First-principles data

Q: What does DFT-r2SCAN give for YCo2B2(001) (space group I4/mmm, tetragonal) (outermost layer Y, subsurface B and, on the other side, outermost layer B, subsurface 2 Co)?
A: The mean specific surface energy is 2.02 J m-2 and the mean tensile surface stress averaged over in-plane directions is -0.2 N/m.